Computed values

copper substituting for gallium near the interface of amorphous SiO$_2$ on amorphous InGaZnO$_4$, 2.8 Å into the a-InGaZnO$_4$ from interface 1; TASK (remark: one site in one model; shallow levels aren't counted; includes a wider rearrangement of the stack); stable charge state at the VBM of amorphous InGaZnO$_4$ 2 e; stable charge q with the Fermi energy at the amorphous InGaZnO$_4$ conduction-band edge -2 e
Al vacancy with 2 added H atoms near the amorphous Al$_2$O$_3$/amorphous InGaZnO$_4$ interface, 1.8 Å into the a-Al$_2$O$_3$ from interface 1; HISS (remark: one site in one model; shallow levels aren't counted); stable charge state at the VBM of amorphous InGaZnO$_4$ 1 e; stable charge q with the Fermi energy at the amorphous InGaZnO$_4$ conduction-band edge -1 e